Simulation summary

| compound | symmetry | system | method | remark | result |
|---|---|---|---|---|---|
| CsGaS2-mC16 (001) surface | No. 15 | 11.0 Å thick film | PBE | - | E_vac − E_CBM 2.59 eV |
| ZrHfO4 (010) surface | No. 11 | 5.2 Å thick film | PBE | - | E_vac − E_CBM 2.34 eV |
| HgAl2Se4 | No. 141 | neutral Hg antisite on the Al site, calculated in a cell of 28 atoms | PBE+D3(BJ) | doubtful | total spin magnetic moment of the cell 0.441 μB; maximum local spin moment 0.100 μB |
| TiWAsP (010) surface | No. 44 | 6.6 Å thick film | PBEsol | - | mean nearest-neighbor separation 2.434 Å; film thickness measured between the outermost atomic centers 5.437 Å; shortest nearest-neighbor distance 2.321 Å |